Calculated properties

At the PET-OMat-S (machine-learned potential) level, Ba$_{2}$ZnAg$_{3}$Sn$_{4}$ (P$\bar{4}$m2) shows a ΔE$_{f}$ of -0.41 eV/atom.